First-principles data

Calculations on BiAsSe (space group Pnma) with HSE06 yield an average DOS within approximately ±0.4 eV of the Fermi level of 0.043 states/eV per atom.
With LDA, we obtain for antiperovskite Co<sub>3</sub>AlC an average DOS within approximately ±0.4 eV of the Fermi level of 0.722 states/eV per atom.
Calculations on SrMg6Al2 (space group P4/mmm) with HSE06 yield an average DOS within approximately ±0.4 eV of the Fermi level of 0.382 states/eV per atom.
Calculations on Ag<sub>Pt</sub> (site 3 of 5) in Pt<sub>12</sub>Ni<sub>3</sub>Cu (space group P4/mmm) (with 8.33% silver) with r2SCAN yield an average DOS within approximately ±0.4 eV of the Fermi level of 1.007 states/eV per atom, a spin polarization near the Fermi level of -32.57 % and a largest single-site spin moment (m<sub>max</sub>) of 0.995 Bohr magnetons.
With HSE06, we obtain for Au<sub>16</sub>Cu<sub>15</sub>Mo (space group I4/mmm) an average DOS within approximately ±0.4 eV of the Fermi level of 0.299 states/eV per atom.
With HSE06, we obtain for Ga<sub>Sn</sub> (site 2 of 4) in La<sub>3</sub>Ru<sub>2</sub>Sn<sub>7</sub> (space group P2/m) (1/14 substitution) an average DOS within approximately ±0.4 eV of the Fermi level of 0.489 states/eV per atom.
Calculations on Co<sub>Ni</sub>[0] in Mo<sub>2</sub>CoNi (space group P4/mmm) (simulation box of 32 atoms) with r2SCAN yield an average DOS within approximately ±0.4 eV of the Fermi level of 0.760 states/eV per atom, a spin polarization near the Fermi level of 11.15 %, a total spin magnetic moment of the cell of 7.197 Bohr magnetons and a largest single-site spin moment (m<sub>max</sub>) of 1.229 Bohr magnetons.
With PBEsol, we obtain for a neutral C interstitial in HfMoSi (space group Pnma) (24-atom cell) an average DOS within approximately ±0.4 eV of the Fermi level of 0.490 states/eV per atom.
Calculations on C substituting for B (site 1 of 2) in Ta2CrB6 (space group P6/mmm) (1 in 24) with HSE06 yield an average DOS within approximately ±0.4 eV of the Fermi level of 0.208 states/eV per atom, a spin polarization near the Fermi level of -1.19 %, a total spin magnetic moment of the cell of 10.5 Bohr magnetons and a largest single-site spin moment (m<sub>max</sub>) of 2.826 Bohr magnetons.
Calculations on Ge<sub>C</sub> (site 1 of 8) in W<sub>2</sub>MoSi<sub>5</sub>C<sub>8</sub> (space group R3m) (with 4.17% germanium) with HSE06 (remark: doubtful: the cells may differ in a second way, such as a distortion that only some of them made, so their differences needn't come from the stated change) yield an average DOS within approximately ±0.4 eV of the Fermi level of 0.224 states/eV per atom.
With PBEsol, we obtain for Y<sub>4</sub>As<sub>3</sub>Te (space group Pmmm) an average DOS within approximately ±0.4 eV of the Fermi level of 0.243 states/eV per atom.
With HISS, we obtain for As substituting for Ge in Sn2GeSi2 (space group C2/m) (1 in 6) an average DOS within approximately ±0.4 eV of the Fermi level of 0.243 states/eV per atom.
Calculations on Mn₇O₁₂Y (space group Im-3, #204) with PBEsol (remark: not the ground state) yield an average DOS within approximately ±0.4 eV of the Fermi level of 0.518 states/eV per atom, a spin polarization near the Fermi level of -28.61 % and a largest single-site spin moment (m<sub>max</sub>) of 3.397 Bohr magnetons.
With PBEsol, we obtain for B2 W<sub>0.5</sub>Mo<sub>0.5</sub> an average DOS within approximately ±0.4 eV of the Fermi level of 0.551 states/eV per atom.
With HSE12s, we obtain for Nb<sub>Zr</sub> in Zr<sub>2</sub>V<sub>3</sub>W (space group R-3m) (with 25% niobium) an average DOS within approximately ±0.4 eV of the Fermi level of 1.117 states/eV per atom.
Calculations on Zr<sub>Hf</sub> in Ti<sub>2</sub>HfCN<sub>2</sub> (space group P-3m1) (with 12.5% zirconium) with TASK yield an average DOS within approximately ±0.4 eV of the Fermi level of 0.314 states/eV per atom.
With PBEsol, we obtain for Cu<sub>Co</sub> in TiMnCo<sub>4</sub> (space group F-43m) (1/16 substitution) an average DOS within approximately ±0.4 eV of the Fermi level of 1.116 states/eV per atom, a spin polarization near the Fermi level of -39.77 %, a total spin magnetic moment of the cell of 30.55 Bohr magnetons and a largest single-site spin moment (m<sub>max</sub>) of 3.393 Bohr magnetons.
With vdW-DF-cx, we obtain for Sn<sub>Al</sub> in Ca<sub>2</sub>MnAlO<sub>5</sub> (space group Cm) (1/4 substitution) an average DOS within approximately ±0.4 eV of the Fermi level of 0.076 states/eV per atom, a spin polarization near the Fermi level of 9.75 %, a total spin magnetic moment of the cell of 16.91 Bohr magnetons and a largest single-site spin moment (m<sub>max</sub>) of 3.678 Bohr magnetons.
With HSE06, we obtain for Zn<sub>Ni</sub> (next to 2 Ir and 10 Ni) in IrNi<sub>7</sub> (space group Fm-3m) (1/28 substitution) an average DOS within approximately ±0.4 eV of the Fermi level of 0.323 states/eV per atom, a spin polarization near the Fermi level of -33.81 %, a total spin magnetic moment of the cell of 26.97 Bohr magnetons and a largest single-site spin moment (m<sub>max</sub>) of 1.123 Bohr magnetons.
Calculations on hexagonal tantalum diboride with WC yield an average DOS within approximately ±0.4 eV of the Fermi level of 0.314 states/eV per atom.
Calculations on Pt<sub>Co</sub> (site 1 of 8) in Rh<sub>5</sub>Co<sub>8</sub>Ni<sub>3</sub> (space group P3m1) (with 4.17% platinum) with BEEF-vdW yield an average DOS within approximately ±0.4 eV of the Fermi level of 1.157 states/eV per atom, a spin polarization near the Fermi level of -34.56 %, a total spin magnetic moment of the cell of 50.47 Bohr magnetons and a largest single-site spin moment (m<sub>max</sub>) of 1.820 Bohr magnetons.
Calculations on Au substituting for Ag in SrMg4AgZn2 (space group R-3m) (1 in 4) with MS-B86bl yield an average DOS within approximately ±0.4 eV of the Fermi level of 0.412 states/eV per atom.
With MGGAC, we obtain for I<sub>Se</sub> (4-fold site) in BaMgCuSe<sub>3</sub> (space group Cmcm) (1/18 substitution) an average DOS within approximately ±0.4 eV of the Fermi level of 0.672 states/eV per atom.
With r2SCAN, we obtain for Vac<sub>Mg</sub>[0] (site 5 of 5) in CaMg<sub>14</sub>Hf (space group P4/mmm) (simulation box of 32 atoms) an average DOS within approximately ±0.4 eV of the Fermi level of 0.538 states/eV per atom.
Calculations on B2 cobalt monosilicide with r2SCAN yield an average DOS within approximately ±0.4 eV of the Fermi level of 0.509 states/eV per atom, a spin polarization near the Fermi level of -64.91 % and a largest single-site spin moment (m<sub>max</sub>) of 0.930 Bohr magnetons.
With r2SCAN-L, we obtain for Mg<sub>i</sub>[0] in Mg<sub>3</sub>Zr (space group P4/mmm) (simulation box of 32 atoms) an average DOS within approximately ±0.4 eV of the Fermi level of 0.576 states/eV per atom.
Calculations on HfTiNi (space group Pnma) with TASK yield an average DOS within approximately ±0.4 eV of the Fermi level of 0.709 states/eV per atom.
With r2SCAN+SOC, we obtain for Sr<sub>La</sub> in Ca<sub>2</sub>LaAl<sub>9</sub> (space group R-3m) (1/4 substitution) an average DOS within approximately ±0.4 eV of the Fermi level of 0.412 states/eV per atom.
Calculations on Zr<sub>3</sub>Ti<sub>3</sub>GaSb<sub>2</sub> (space group P-62m) with r2SCAN+SOC yield an average DOS within approximately ±0.4 eV of the Fermi level of 0.514 states/eV per atom.
Calculations on As<sub>Ge</sub> in Ti<sub>4</sub>Co<sub>7</sub>Ge<sub>6</sub> (space group Im-3m) (1/12 substitution) with LDA yield an average DOS within approximately ±0.4 eV of the Fermi level of 0.822 states/eV per atom.
Calculations on P substituting for As (site 2 of 2) in Cs2Mo3As3 (space group P-6m2) (1 in 12) with HSE06 yield an average DOS within approximately ±0.4 eV of the Fermi level of 0.280 states/eV per atom.
With PBEsol, we obtain for Cl substituting for S (next to 3 Cu and 1 Ge) in Cu2GeS3 (space group Imm2) (1 in 15) an average DOS within approximately ±0.4 eV of the Fermi level of 0.199 states/eV per atom.